{"compound": "Ag4KNb2S8Tl", "space_group": "Pm", "method": "PBE0", "volume [Å³/atom]": 29.5}